DFT-HSE06 predicts that Fr2WOCl5 in I4mm (+2% biaxial strain in the (001) plane) (remark: doubtful: the average over energy may be far from the value at the Fermi level itself, and can even change the other way) has an average DOS within approximately ±0.2 eV of the Fermi level of 0.537 states/eV per atom.
DFT-r2SCAN predicts that LuScIn in P4/nmm has an average DOS within approximately ±0.2 eV of the Fermi level of 0.881 states/eV per atom, a ħω_p (directional average) of 2.626 eV, a ħω_p,ab of 2.880 eV, a c-axis Drude plasma frequency of 2.024 eV, an orientationally averaged ρλ figure of merit of 20.92 10⁻¹⁶ Ω m² and a ρ0λ within the basal plane of 18.11 10⁻¹⁶ Ω m².